Calculated properties

| Compound | Case | Functional | Remark | Result |
|---|---|---|---|---|
| Cl-terminated α-cristobalite SiO₂(101) (4.9 Cl/nm²) | reaction Cl* + MoOCl4 → MoOCl5* (bound by one of its O in the place of that Cl), supercell area 1.63 nm², p_gas = 10 Pa | transition-state theory on HSE06-D3(BJ)//r2SCAN+rVV10 | r2SCAN+rVV10 missed its lab check on sticking probabilities; the product can fall back, so it assumes a further step that takes 1 s; with estimated vibrations | log10 of the net rate per site in s⁻¹ at 150 °C, for this reaction in the absence of competing ones -13.6; log10 of the net rate per site in s⁻¹ at 250 °C, for this reaction in the absence of competing ones -13.5; log10 of the net rate per site in s⁻¹ at 350 °C, for this reaction in the absence of competing ones -13.5; log10 of the net rate per site in s⁻¹ at 450 °C, for this reaction in the absence of competing ones -13.5 |
| aminated (001) facet of monoclinic HfO₂ with bridge sites occupied by NH₂ at 3.8 groups/nm² and OH at 3.8 groups/nm² | reaction Ru(tmm)(CO)3 → Ru(tmm)(CO)2* + CO (Ru(tmm)(CO)3 = tricarbonyl(trimethylenemethane)ruthenium), cell footprint 1.06 nm² | HSE06-D3(BJ)//r2SCAN+rVV10 | r2SCAN+rVV10 missed its lab check on barriers; a lower path may exist; the slab has a lower form | transition-state energy relative to the separated reactants 0.92 eV |
| clean (100) surface of TiN | reaction Si2Cl6 → Si(SiCl3)Cl2* + Cl* at a full inhibitor layer of butanethiol (bound by BuSH → C4H9S* + ½ H2; 5.6 per nm²), cell footprint 1.78 nm² | rev-vdW-DF2//r2SCAN+rVV10 | not checked against measurements; from a constrained structure, not a true saddle; the reference layer relaxed to a lower form | transition-state energy relative to the separated reactants 3.47 eV; E_a from the adsorbed state 3.81 eV; ΔE_TS, inhibited minus uninhibited surface, each at its best site 6.07 eV |
| bare Ru(0001) | bis(cyclopentadienyl)nickel adsorbed on a full inhibitor layer of (dimethylamino)trimethylsilane (bound by SiMe3(NMe2) → SiC5H14N* + ½ H2; 1.9 per nm²), less one molecule per cell,, 1.57 nm² cell | rev-vdW-DF2//r2SCAN+rVV10 | not checked against measurements | E_ads of the molecule (negative = bound) -3.53 eV |
| bare W(110) | reaction [C4H9S]* + HfCp(OMe)3 → OMe* + [C4H9S]Hf(C5H5)(OMe)2 (HfCp(OMe)3 = (cyclopentadienyl)trimethoxohafnium) at a full inhibitor layer of butanethiol (bound by BuSH → C4H9S* + ½ H2; 6.1 per nm²), 1.48 nm² cell, gas at 10 Pa | transition-state theory on rev-vdW-DF2//r2SCAN+rVV10 | not checked against measurements; an inhibitor lifts off the surface, over an unknown barrier; from a constrained structure, not a true saddle; the final products' energy is unknown; with estimated vibrations | log10 of the net rate per site in s⁻¹ at 150 °C, for this reaction in the absence of competing ones -86.5; log10 of the net rate per site in s⁻¹ at 250 °C, for this reaction in the absence of competing ones -71.4; log10 of the net rate per site in s⁻¹ at 350 °C, for this reaction in the absence of competing ones -61.1 |